Calculated properties

DFT-PBEsol gives YSc3Al2N6 in P2/m a formation enthalpy of -1.60 eV atom⁻¹. WC predicts that Ba1 Ge2 Sn3 in P6/mmm (remark: doubtful: it includes the strain energy of another functional's geometry) has a formation enthalpy of -0.20 eV atom⁻¹. DFT-HSE06 predicts that HfZrSi4C6 in Cm has an average distance from Hf to its 4 nearest neighbors of 2.164 Å and an average distance from Zr to its 4 nearest neighbors of 2.177 Å. DFT-r2SCAN predicts that Pd2 Ti1 in I4/mmm (+3% [100] uniaxial strain) (remark: doubtful) has an elastic strain energy of -5.821 meV per atom.